Simulation summary

Task: estimate the a photodiode's simulation (drift-diffusion, with HSE06's gap and AMSET on r2SCAN's bands) result for YMo2SbO9 (space group C2/c).
Answer: photodiode bandwidth 0.22 GHz, bandwidth-efficiency product 0.22 GHz, saturation current density 17.1 A/cm² and quantum efficiency at 248 nm 100 %

Q: What does a photodiode's simulation (drift-diffusion, with HSE06's gap and AMSET on r2SCAN's bands) give for ZnTlAlSiAs4 (space group I-4) (wavelength: 630, thickness: 600, diameter: 10, bias: 0.5, gap: HSE06, bands: semilocal)?
A: The photodiode bandwidth is 51.33 GHz, the quantum efficiency at 630 nm is 92 %, the bandwidth-efficiency product is 47.44 GHz and the saturation current density is 10105.4 A/cm².

Task: estimate the a photodiode's simulation (drift-diffusion, with HSE06's gap and AMSET on r2SCAN's bands) result for tetragonal silicon disulfide.
Answer: photodiode bandwidth 5.77 GHz, bandwidth-efficiency product 5.77 GHz, saturation current density 287.0 A/cm² and quantum efficiency at 248 nm 100 %

Task: estimate the a photodiode's simulation (drift-diffusion, with HSE06's gap and AMSET on r2SCAN's bands) result for potassium uranate (space group I4/mmm).
Answer: photodiode bandwidth 0.25 GHz, bandwidth-efficiency product 0.25 GHz, saturation current density 17.7 A/cm² and quantum efficiency at 248 nm 100 %

Task: estimate the a photodiode's simulation (drift-diffusion, with HSE06's gap and carriers and r2SCAN's spectrum) result for CaLaAs2 (space group P63/mmc) (wavelength: 850, thickness: 1500, diameter: 20, bias: 2, gap: HSE06, bands: hse06).
Answer: photodiode bandwidth 1.92 GHz, quantum efficiency at 850 nm 41 %, bandwidth-efficiency product 0.79 GHz and saturation current density 440.4 A/cm²

Task: estimate the a photodiode's simulation (drift-diffusion from r2SCAN and HSE06, with an input set by hand) result for magnesium tin nitride (space group P-4m2) (wavelength: 470, thickness: 500, diameter: 20, bias: 1.2, gap: HSE06, bands: semilocal, hole mobility: 51) (remark: with an input set by hand).
Answer: photodiode bandwidth 40.69 GHz, quantum efficiency at 470 nm 98 %, bandwidth-efficiency product 39.76 GHz and saturation current density 8861.3 A/cm²

Q: What does a photodiode's simulation (drift-diffusion, with HSE06's gap and AMSET on r2SCAN's bands) give for Zn4Ga5Al3O16 (space group Pmma)?
A: The photodiode bandwidth is 26.33 GHz, the bandwidth-efficiency product is 26.33 GHz, the saturation current density is 3737.5 A/cm² and the quantum efficiency at 213 nm is 100 %.

Task: estimate the a photodiode's simulation (drift-diffusion, with HSE06's gap and AMSET on r2SCAN's bands) result for BaSrMg4BiAs3 (space group C2/m) (wavelength: 580, thickness: 500, diameter: 5, bias: 0, gap: HSE06, bands: semilocal).
Answer: photodiode bandwidth 11.02 GHz, quantum efficiency at 580 nm 98 %, bandwidth-efficiency product 10.81 GHz and saturation current density 1448.4 A/cm²

Task: estimate the a photodiode's simulation (drift-diffusion, with HSE06's gap and AMSET on r2SCAN's bands) result for Sc4Ga2O9 (space group Cmc21) (wavelength: 213, thickness: 1200, diameter: 40, bias: 3, gap: HSE06, bands: semilocal).
Answer: photodiode bandwidth 9.89 GHz, quantum efficiency at 213 nm 100 %, bandwidth-efficiency product 9.85 GHz and saturation current density 2896.0 A/cm²

Task: estimate the a photodiode's simulation (drift-diffusion, with HSE06's gap and AMSET on r2SCAN's bands) result for As2TeO8 (space group P41).
Answer: photodiode bandwidth 9.30 GHz, bandwidth-efficiency product 9.30 GHz, saturation current density 1031.1 A/cm² and quantum efficiency at 266 nm 100 %

Task: estimate the a photodiode's simulation (drift-diffusion, with HSE06's gap and AMSET on r2SCAN's bands) result for bismuth diselenide (space group C2/m).
Answer: photodiode bandwidth 13.37 GHz, bandwidth-efficiency product 13.37 GHz, saturation current density 2752.1 A/cm² and quantum efficiency at 530 nm 100 %

Task: estimate the a photodiode's simulation (drift-diffusion from r2SCAN and HSE06, with an input set by hand) result for HgGe2O5 (space group Pbam) (wavelength: 355, thickness: 2000, diameter: 80, bias: 5, gap: HSE06, bands: semilocal, hole mobility: 12.3) (remark: with an input set by hand).
Answer: photodiode bandwidth 6.17 GHz, quantum efficiency at 355 nm 100 %, bandwidth-efficiency product 6.15 GHz and saturation current density 736.4 A/cm²